{"formula": "hexagonal Zr2VC", "sg": "P63/mmc, no. 194", "xc": "HSE03", "net magnetization [μB/atom]": 0.39}
{"formula": "hexagonal Ba2CuZn", "sg": "P63/mmc, no. 194", "xc": "WC", "formation energy per atom [eV atom⁻¹]": -0.05}
{"formula": "triclinic BaRh2Si9", "sg": "P-1, no. 2", "case": "V(Rh)^× (site 2 of 2), 48-atom cell, from the pure elements", "xc": "PET-OMAD-S (machine-learned potential)", "formation enthalpy [eV]": 4.42}
{"formula": "tetragonal Sc2Te", "sg": "I4/mmm, no. 139", "case": "Sc(Te)^×, 30-atom cell, Sc-rich", "xc": "HSE06", "remark": "doubtful: it includes the strain energy of another functional's geometry", "formation enthalpy [eV]": 1.68}
{"formula": "monoclinic Cu2C2N2SeS", "sg": "Cm, no. 8", "xc": "HSE06", "formation energy per atom [eV atom⁻¹]": 0.14}
{"formula": "monoclinic Zr2PtNiGe4", "sg": "Pm, no. 6", "case": "Ga(Ge) (next to 2 Ni and 1 Pt), 1 in 16", "xc": "optB86b-vdW", "electronic DOS in a window of about ±0.4 eV centered on the Fermi energy [states/eV per atom]": 0.434}
{"formula": "rhombohedral Sc3MnN", "sg": "R-3c, no. 167", "xc": "HSE06", "net magnetization [μB/atom]": 0.94}
{"formula": "Na2TlPO4", "sg": "I-42m", "case": "(100) surface, 11.2 Å film", "xc": "HSE06", "computed direct gap Eg,dir [eV]": 3.667}